Simulation summary

* substrate-free Hf0.5Zr0.5O2 film 6 cation layers thick, cut parallel to the (001) plane of the monoclinic P21/c crystal, Hf/Zr/Hf/Zr plane sequence, 2 substitutional NH on O sites per side per 27 Å² cell: r2SCAN+rVV10 (remark: not checked against measurements) surface excess stress parallel to the cell edge of length 5.11 Å (positive values indicate tension) -1.49 N/m, surface stress in the in-plane direction orthogonal to the 5.11 Å edge of the surface cell (positive values tensile) 1.28 N/m, shear surface stress along the 5.11 Å cell edge (absolute value) 3.25 N/m